Computed values

compound  space group  case  theory  remark  result
HfOs  Pm-3m  dilute Cu solute  DFT (r2SCAN)  -  ΔH_sol(Cu) -0.25 eV; solution energy of Cu referenced to its chemical potential at saturation 0.11 eV; Cu-induced volume change per dopant atom -0.4 Å³; ΔH_sol(saturation) − ΔH_sol(elemental reference) 0.36 eV
half-Heusler PtScSb  -  (100) face  DFT (r2SCAN)  on (100), next to Pt  DFT-r2SCAN energy of side-by-side H₂ dissociation products -0.75 eV
IrIn₁₅O₂₄  C2  -  hybrid DFT (HSE06)  -  theoretical band gap 0.68 eV
Ga₄Au₃K  P4/mmm  (001) face  DFT (r2SCAN)  -  work function φ 2.05 eV
Ni₄LaB  P6/mmm  -  DFT (r2SCAN)  -  formation energy from the elements -0.38 eV atom⁻¹
Tl2ThTe3  Fddd  -  r2SCAN+rVV10  -  formation energy from the elements -0.93 eV atom⁻¹
Cu₃LaS₃  R-3c  -  HSE06+D3  -  theoretical band gap 0.72 eV
NbRbSe₂  R3m  -  r2SCAN+rVV10  -  density 5.88 g/cm^3; ΔE vs. competing phases 62 meV per atom; E_coh 4.39 eV atom⁻¹
Be₂HfMg₃B₂₆  P-1  -  G0W0 from r2SCAN  -  theoretical Eg^QP (G₀W₀) 1.09 eV
Lu2Te3  R-3m  -  r2SCAN+D4  -  shear modulus 16 GPa; modulus of elasticity 40 GPa
TiGeO₄  I-4m2  -  r2SCAN+rVV10  -  shear modulus 76 GPa; modulus of elasticity 203 GPa
PtK₂Sb₂  Cmmm  -  r2SCAN+rVV10  -  average volume per atom 31.9 Å³/atom